Computed values

bare Cu(111) vs. a-Al2O3 (7.2 OH/nm²), initial uptake of trimethylaluminium after the inhibitor acetic acid (100 Pa; a full layer wherever it stays), precursor partial pressure 10 Pa by transition-state theory on rev-vdW-DF2//r²SCAN+rVV10 (no better than guessing on published processes) (remark: this method missed its lab check on sticking probabilities; first steps on ideal surfaces, not a film's selectivity; one patch of a glass that a learned potential made; the limits are for a further step that takes 1 s or no time; the slab has a lower form; this approach missed its lab check on selectivity; uptake on Al2O3 is rough; uptake on Cu(111) is rough) => lower bound on log10 of the ratio of uptake rates, Cu(111) to Al2O3, at 350 °C 1.6, upper limit of log10 of the uptake rate on Cu(111) over that on Al2O3 at 350 °C 7.7